Calculated properties

gas-phase ligand exchange between Ti(CH3)Cl3 and SiH2I2 to form Ti(CH3)Cl2I and SiH2ClI; ωB97X-D3(BJ); S(products) − S(reactants) at 298 K and 1 bar 13.6 J/(mol K); zero-point energy correction to the reaction enthalpy 0.5 kJ/mol
one additional O atom incorporated in an amorphous Ti60Ni40 matrix, in one cell, at the highest saddle of the easiest endless path, with nearby atoms Ti 1.90, Ni 1.97, Ti 1.99, Ti 2.07 Å away, without zero-point energy; PBEsol on rescaled r2SCAN geometries (remark: not checked against measurements; for H in metallic glasses such barriers are mostly above the measured ones; a learned potential made the glass); permeation activation energy (per atom, referenced to gas-phase triplet O2) -3.34 eV; diffusion activation energy 2.46 eV